{"formula": "Ni2CuIn2", "sg": "P-3m1", "xc": "GGA-PBEsol", "incompressibility [GPa]": 122}
{"formula": "Al₂MoNb", "sg": "No. 99", "xc": "GGA-PBEsol", "incompressibility [GPa]": 156}
{"formula": "GaRh₂La₂", "sg": "No. 64", "xc": "SevenNet-l3i5 (machine-learned potential)", "remark": "doubtful: it relaxed to a cell whose proportions differ from the given one's by over 8%", "incompressibility [GPa]": 87}
{"formula": "RhLiS₂", "sg": "No. 164", "xc": "r²SCAN", "incompressibility [GPa]": 76}
{"formula": "Rh₄WMg₃", "sg": "No. 139", "xc": "GGA-PBEsol", "incompressibility [GPa]": 164}
{"formula": "Co5Pd", "sg": "P4/mmm", "xc": "GGA-PBEsol", "incompressibility [GPa]": 231}
{"formula": "Pt₄PdYb", "sg": "No. 65", "xc": "SevenNet-0 (machine-learned potential)", "incompressibility [GPa]": 153}
{"formula": "SnPbBi₂O₆", "sg": "No. 146", "xc": "GGA-PBEsol", "remark": "doubtful: the cell is unstable against strain in DFT", "incompressibility [GPa]": 84}
{"formula": "KNa2Au3C6", "sg": "C2/m", "xc": "GGA-PBEsol", "incompressibility [GPa]": 45}
{"formula": "BiSn₃Au₃Sb₂", "sg": "No. 1", "xc": "MACE-MPA-0 (machine-learned potential)", "incompressibility [GPa]": 52}
{"formula": "PbGaIO₆", "sg": "No. 149", "xc": "MACE-MPA-0 (machine-learned potential)", "incompressibility [GPa]": 82}
{"formula": "Ho₂SbO₂", "sg": "No. 139", "xc": "MACE-MPA-0 (machine-learned potential)", "incompressibility [GPa]": 85}
{"formula": "Cd3ZnS2Te2", "sg": "P3m1", "xc": "MACE-MPA-0+D3(BJ) (machine-learned potential)", "incompressibility [GPa]": 47}
{"formula": "Zn₂Au₄LaMg", "sg": "No. 166", "xc": "PET-MAD-S 1.6 (machine-learned potential)", "incompressibility [GPa]": 83}
{"formula": "Sc₄CS₃", "sg": "No. 65", "xc": "r²SCAN", "incompressibility [GPa]": 115}
{"formula": "Sc3AuAl2", "sg": "P4/mmm", "xc": "GGA-PBEsol", "incompressibility [GPa]": 91}
{"formula": "PdPtCo₂Si₂", "sg": "No. 99", "xc": "GGA-PBEsol", "incompressibility [GPa]": 230}
{"formula": "Rh3Ga2Al2", "sg": "R-3m", "xc": "PET-OMat-S (machine-learned potential)", "incompressibility [GPa]": 147}
{"formula": "ordered In₃Te₂Se₀.₅S₁.₅", "sg": "No. 1", "xc": "PET-OMat-S (machine-learned potential)", "incompressibility [GPa]": 33}
{"formula": "WNb₂Si₃Ge₃", "sg": "No. 5", "xc": "GGA-PBEsol", "incompressibility [GPa]": 185}
{"formula": "GaZn₂AlNi₃", "sg": "No. 12", "xc": "MACE-MPA-0 (machine-learned potential)", "incompressibility [GPa]": 126}
{"formula": "IrSr₂Ba₂S₆", "sg": "No. 155", "xc": "MACE-MPA-0 (machine-learned potential)", "incompressibility [GPa]": 24}
{"formula": "CuPt₃Ca₂", "sg": "No. 166", "xc": "SevenNet-0 (machine-learned potential)", "incompressibility [GPa]": 121}
{"formula": "NiPdFe", "sg": "No. 107", "xc": "PET-OMat-S (machine-learned potential)", "incompressibility [GPa]": 154}